Calculated properties

We ran PBEsol on NaAg3Br3I (Cm) and found that its electron effective mass is 0.24 electron masses.
We ran HSE06 on GaAl3AsSb3 (Amm2) (at 2 GPa) and found that its volume is 26.8 Å³ per atom.
We ran mTASK on the calcium indium aluminum sulfide CaInAlS4 (Cmcm) (remark: doubtful) and found that its hole mass (harmonic mean over directions) is 1.538 m_e.
When O1-NiO2 (P-3m1) is calculated with r2SCAN+D3(BJ), the volume is 9.8 Å³ per atom.